trigonal barium disilicide, at the r2SCAN equilibrium geometry
functional: PBEsol + Boltzmann transport with a constant mean free path
remark: the same calculation in r2SCAN missed its lab check
single-band carrier concentration at 295 K from the absolute value of the mean R$_H$: 31.9 ×10²² cm⁻³
295 K Hall mobility per nm of MFP: 0.0807 cm2/V·s

GaPtSc [Pnma], r2SCAN-relaxed structure, b < a < c
functional: LAK + Boltzmann transport with a constant mean free path
remark: the same calculation in r2SCAN missed its lab check; so anisotropic that a polycrystal's value can lie far from the mean
single-band carrier concentration at 295 K from the absolute value of the mean R$_H$: 8.20 ×10²² cm⁻³
295 K Hall mobility per nm of MFP: 0.555 cm2/V·s

HgPt2Se3 [P-3m1], r2SCAN structure
functional: r2SCAN + Boltzmann transport with a constant mean free path
remark: this method missed its lab check; the bands' parts of the mean Hall coefficient nearly cancel, so unequal scattering could change even its sign
single-band carrier concentration at 295 K from the absolute value of the mean R$_H$: 0.287 ×10²² cm⁻³
295 K Hall mobility per nm of MFP: 2.62 cm2/V·s

IrMg$_3$ [P6$_3$/mmc], at the r2SCAN equilibrium geometry
functional: r2SCAN with spin–orbit coupling + Boltzmann transport with a constant mean free path
remark: the same calculation in r2SCAN missed its lab check
single-band carrier concentration at 295 K from the absolute value of the mean R$_H$: 5.28 ×10²² cm⁻³
295 K Hall mobility per nm of MFP: 0.714 cm2/V·s